Calculated properties

r2SCAN+rVV10 run on calcium indium arsenide CaIn2As2 in R-3m, #166, (0001) surface plane, In termination above As, from the bulk band edges finished: electron affinity χ = 3.87 eV
r2SCAN+rVV10 run on barium gold tin sulfide BaAu2SnS4 in C2221, #20, (001) surface plane, half a layer of Ba termination above S, from the bulk band edges finished: electron affinity χ = 2.97 eV
HSE run on sodium indium iodide NaInI4 in P21/c, #14, (010) surface plane, 2 I (out of 3 I) termination above I, In, I (out of 3 I) and 2 Na, from the bulk band edges finished: electron affinity χ = 3.85 eV
r2SCAN+rVV10 run on sodium manganese telluride Na6MnTe4 in P63mc, #186, (11-20) surface plane, Na (out of NaTe) termination above Te (out of NaTe) and Na, from the bulk band edges finished: electron affinity χ = 1.52 eV
HSE run on yttrium niobium sulfide YNb3S6 in P63/mcm, #193, (10-11) surface plane, S termination above S, Nb and S, from the bulk band edges finished: electron affinity χ = 3.97 eV
HSE run on ordered Hg0.5Zn0.5Te(001) surface in P-4m2, #115, half a layer of Hg termination above Te, from the bulk band edges finished: electron affinity χ = 4.14 eV
r²SCAN run on lime (CaO), (110) surface plane, half a layer of CaO termination above CaO, from the bulk band edges finished: electron affinity χ = 0.22 eV; vs lab value: CaO (Fm-3m): electron affinity = 0.8 eV (approximate)
r2SCAN+U run on melilite Sr2CoSi2O7(100) surface, O termination above Sr, from the bulk band edges finished: electron affinity χ = 2.23 eV